AlPS3Se [P1], +1.6% biaxial strain in the (001) plane / MS-PBEl / volume per atom: 25.7 Å^3/atom